Simulation summary

[TiO(C2H4O2)(OH)2]²⁻ dissolved in water, distorted square pyramidal, singlet, ligand bound by 2 alcohol O; ligand, in any protonation state: ethylene glycol | B3LYP-D4/C-PCM with no outer waters | length of the O–H bond to the most positive H atom: 0.968 angstrom | ZPE: 237.0 kJ mol⁻¹ | number of atoms coordinated to Ti: 5
aqueous species Ce(C2O4)(OH)(H2O)5⁺, square antiprismatic, singlet, ligand bound by 2 carboxyl O; ligand, in any protonation state: oxalate | B3LYP-D4/C-PCM with no outer waters | length of the O–H bond to the most positive H atom: 0.971 angstrom | ZPE: 412.0 kJ mol⁻¹ | number of atoms coordinated to Ce: 8